First-principles data

Q: What does r²SCAN on HSE06 geometries give for the Ga vacancy (V_Ga) in InGaZnO4 (IGZO) (P2/m) (Ga and Zn ordered in rows, charge -2, spin 1/2, about Cs symmetry, nucleus: Ga with 5 O at 1.81 to 2.15 Å, 2.15 Å from the atom with the most spin) (remark: this charge is never the stable one; a lower, rearranged state exists; the state is in doubt; the isotropic part lacks core polarization; in a test radical the isotropic part was over 25% off the all-electron value)?
A: The isotropic hf interaction constant a of ⁶⁹Ga is -49.4 MHz and the axial hyperfine coupling constant b of ⁶⁹Ga (with A∥ = a + 2b) is -1.03 MHz.